When N₂H₄* → NH₂NH* + H* on Ir(111) with 2.5 nm⁻² of preadsorbed N,N'-dimethylacetamidinate (1.61 nm² cell, Me-amd: N,N'-dimethylacetamidinate) is calculated with optB88-vdW//rev-vdW-DF2 (remark: the same calculation in rev-vdW-DF2 missed its lab check on clean surfaces' barriers; the clean surface's cell may differ in width), the transition-state energy relative to that on the clean surface, both referenced to the gas phase is 0.43 eV.
We ran rev-vdW-DF2 on the decomposition of surface-bound Mo(CH₂CHCHCH₂)₃ to surface-bound Mo(CH₂CHCHCH₂)₂(CH₂CHCCH₂) and H on Mo(110) with 9.1 coadsorbed CO per nm² (1.75 nm² cell) (remark: this method missed its lab check on clean surfaces' barriers; it binds differently on the clean surface) and found that its transition-state energy relative to that on the clean surface, both referenced to the gas phase is 5.80 eV.
When the decomposition of surface-bound HCOOH to surface-bound HCOO and H on Ru(101̄5) with 5.9 coadsorbed C₂H₅ per nm² (1.35 nm² cell) is calculated with rev-vdW-DF2 (remark: this method missed its lab check on clean surfaces' barriers; the layer has a lower arrangement that the search missed; the layer rearranges into a higher form than its reference, and a lower one may exist; the search may have missed a lower arrangement of the layer), the transition-state energy relative to that on the clean surface, both referenced to the gas phase is 0.59 eV.
We ran r2SCAN+rVV10//rev-vdW-DF2 on the reaction Rh(CH2CHCHCH2)(Cp)* → Rh(Cp)* + CH2CHCHCH2* on Rh(211) precovered with 7.9 O per nm² (1.78 nm² cell) (remark: the same calculation in rev-vdW-DF2 missed its lab check on clean surfaces' barriers; the surface itself rearranges; the layer rearranges into a higher form than its reference, and a lower one may exist; only an estimate, as no saddle converged; the slab's lower magnetic state isn't used; it binds differently on the clean surface) and found that its transition-state energy relative to that on the clean surface, both referenced to the gas phase is 2.31 eV.